Simulation summary

DFT (PBEsol) run on trigonal BaLaNi₂As₂ [P3̄m1, #164] finished: electronic density of states near the Fermi level (within about 0.2 eV) = 0.469 states/eV per atom, G_Hill = 38.75 GPa, VRH Young's modulus = 100.8 GPa, second-order elastic constant C11 = 148.2 GPa, second-order elastic constant C12 = 75.40 GPa, second-order elastic constant C13 = 50.29 GPa
r2SCAN+D3(BJ) run on CuHSe [P-1] finished: electronic density of states near the Fermi level (within about 0.2 eV) = 0.598 states/eV per atom
DFT (PBEsol) run on rhombohedral Ta₂Co₃Cu [R3̄m, #166], sheared by +4.5% between the [0001] and [11̄00] axes finished: electronic density of states near the Fermi level (within about 0.2 eV) = 1.050 states/eV per atom, energy relative to the unstrained structure = 8.223 meV atom⁻¹, τ = 4.817 GPa
r2SCAN-L run on tetragonal copper iron diselenide [P4̄m2, #115] (remark: not the ground state) finished: electronic density of states near the Fermi level (within about 0.2 eV) = 0.670 states/eV per atom, mean magnitude of the group velocity on the Fermi surface = 2.753 10⁵ m/s, spin polarization near the Fermi level = -10.10 %, maximum site-projected spin moment = 3.212 μB